DFT results

PNF2 in Cmc21, electrons
functional: r2SCAN + spin-orbit coupling
S at carrier concentration 1e+18 cm⁻³ and T = 300 K: -423 μV/K
S at carrier concentration 1e+19 cm⁻³ and T = 300 K: -231 μV/K
S at carrier concentration 1e+20 cm⁻³ and T = 300 K: -83 μV/K
S at carrier concentration 1e+21 cm⁻³ and T = 300 K: -78 μV/K

CsSi(P2O7)F in P21, electrons
functional: r2SCAN + spin-orbit coupling
S at carrier concentration 1e+18 cm⁻³ and T = 300 K: -411 μV/K
S at carrier concentration 1e+19 cm⁻³ and T = 300 K: -220 μV/K
S at carrier concentration 1e+20 cm⁻³ and T = 300 K: -72 μV/K

dolomite-type SrSn(BO3)2 in R-3, electrons
functional: HSE06 + spin-orbit coupling
S at carrier concentration 1e+18 cm⁻³ and T = 300 K: -441 μV/K
S at carrier concentration 1e+19 cm⁻³ and T = 300 K: -248 μV/K
S at carrier concentration 1e+20 cm⁻³ and T = 300 K: -90 μV/K
S at carrier concentration 1e+21 cm⁻³ and T = 300 K: -28 μV/K

Ga8SbAs7 in F-43m, electrons
functional: r2SCAN + spin-orbit coupling
remark: The undoped crystal's own electrons and holes change the coefficient by 10 μV/K or more up to 10¹⁸ per cm³ at 900 K, and the second set's often at heavier doping and lower temperature too. Those values hang on the gap, and on giving electrons and holes the same relaxation time. r2SCAN usually makes a gap too narrow. HSE06 gives these bands a gap of 0.83 eV
S at carrier concentration 1e+18 cm⁻³ and T = 300 K: -123 μV/K
S at carrier concentration 1e+19 cm⁻³ and T = 300 K: -41 μV/K

SrAg2Se2 in P-3m1, electrons
functional: r2SCAN + spin-orbit coupling
S at carrier concentration 1e+18 cm⁻³ and T = 300 K: -247 μV/K
S at carrier concentration 1e+19 cm⁻³ and T = 300 K: -91 μV/K
S at carrier concentration 1e+20 cm⁻³ and T = 300 K: -26 μV/K

Li2ZrF6 in P-31m, electrons
functional: r2SCAN + spin-orbit coupling
remark: The electrons are so heavy that they may hop rather than move in bands, which the calculation assumes
S at carrier concentration 1e+18 cm⁻³ and T = 300 K: -823 μV/K
S at carrier concentration 1e+19 cm⁻³ and T = 300 K: -625 μV/K
S at carrier concentration 1e+20 cm⁻³ and T = 300 K: -427 μV/K
S at carrier concentration 1e+21 cm⁻³ and T = 300 K: -234 μV/K

LaYO2Te in I4mm, holes
functional: r2SCAN + spin-orbit coupling
S at carrier concentration 1e+18 cm⁻³ and T = 300 K: 638 μV/K
S at carrier concentration 1e+19 cm⁻³ and T = 300 K: 442 μV/K
S at carrier concentration 1e+20 cm⁻³ and T = 300 K: 257 μV/K
S at carrier concentration 1e+21 cm⁻³ and T = 300 K: 93 μV/K

orthorhombic SiS2 in Ibam, holes
functional: r2SCAN + spin-orbit coupling
S at carrier concentration 1e+18 cm⁻³ and T = 300 K: 640 μV/K
S at carrier concentration 1e+19 cm⁻³ and T = 300 K: 442 μV/K
S at carrier concentration 1e+20 cm⁻³ and T = 300 K: 249 μV/K
S at carrier concentration 1e+21 cm⁻³ and T = 300 K: 78 μV/K

Na2ZrSe3 in C2/m, electrons
functional: HSE06 + spin-orbit coupling
S at carrier concentration 1e+18 cm⁻³ and T = 300 K: -489 μV/K
S at carrier concentration 1e+19 cm⁻³ and T = 300 K: -300 μV/K
S at carrier concentration 1e+20 cm⁻³ and T = 300 K: -168 μV/K
S at carrier concentration 1e+21 cm⁻³ and T = 300 K: -67 μV/K

ThPtSn in F-43m, holes
functional: HSE06 + spin-orbit coupling
S at carrier concentration 1e+18 cm⁻³ and T = 300 K: 526 μV/K
S at carrier concentration 1e+19 cm⁻³ and T = 300 K: 336 μV/K
S at carrier concentration 1e+20 cm⁻³ and T = 300 K: 180 μV/K
S at carrier concentration 1e+21 cm⁻³ and T = 300 K: 60 μV/K

Bi2In4S9 in P21/m, holes
functional: r2SCAN + spin-orbit coupling
S at carrier concentration 1e+18 cm⁻³ and T = 300 K: 600 μV/K
S at carrier concentration 1e+19 cm⁻³ and T = 300 K: 401 μV/K
S at carrier concentration 1e+20 cm⁻³ and T = 300 K: 207 μV/K
S at carrier concentration 1e+21 cm⁻³ and T = 300 K: 49 μV/K

full-Heusler Ru2VGa, holes
functional: r2SCAN + spin-orbit coupling
remark: The undoped crystal's own electrons and holes change the coefficient by 10 μV/K or more up to 10²¹ per cm³ at 300 K, up to 10²¹ at 600 K and up to 10²¹ at 900 K, and the second set's often at heavier doping and lower temperature too. Those values hang on the overlap, and on giving electrons and holes the same relaxation time. HSE06 gives these bands no gap
S at carrier concentration 1e+18 cm⁻³ and T = 300 K: 1 μV/K
S at carrier concentration 1e+19 cm⁻³ and T = 300 K: 1 μV/K
S at carrier concentration 1e+20 cm⁻³ and T = 300 K: 1 μV/K
S at carrier concentration 1e+21 cm⁻³ and T = 300 K: 5 μV/K

GaAl4P5 in Imm2, holes
functional: HSE06 + spin-orbit coupling
S at carrier concentration 1e+18 cm⁻³ and T = 300 K: 572 μV/K
S at carrier concentration 1e+19 cm⁻³ and T = 300 K: 375 μV/K
S at carrier concentration 1e+20 cm⁻³ and T = 300 K: 191 μV/K
S at carrier concentration 1e+21 cm⁻³ and T = 300 K: 55 μV/K

Ba(ClO4)2·3H2O in P63/m, electrons
functional: HSE06 + spin-orbit coupling
S at carrier concentration 1e+18 cm⁻³ and T = 300 K: -411 μV/K
S at carrier concentration 1e+19 cm⁻³ and T = 300 K: -219 μV/K
S at carrier concentration 1e+20 cm⁻³ and T = 300 K: -70 μV/K

C4H8BNaO4 in C2/c, electrons
functional: HSE06 + spin-orbit coupling
S at carrier concentration 1e+18 cm⁻³ and T = 300 K: -574 μV/K
S at carrier concentration 1e+19 cm⁻³ and T = 300 K: -376 μV/K
S at carrier concentration 1e+20 cm⁻³ and T = 300 K: -184 μV/K
S at carrier concentration 1e+21 cm⁻³ and T = 300 K: -50 μV/K

CaCu2F8 in I422, electrons
functional: HSE06 + spin-orbit coupling
S at carrier concentration 1e+18 cm⁻³ and T = 300 K: -723 μV/K
S at carrier concentration 1e+19 cm⁻³ and T = 300 K: -524 μV/K
S at carrier concentration 1e+20 cm⁻³ and T = 300 K: -328 μV/K
S at carrier concentration 1e+21 cm⁻³ and T = 300 K: -142 μV/K